Calculations on Pt₂CuAl (space group Fm3̄m) with r2SCAN yield a mean atomic volume of 14 A^3/atom.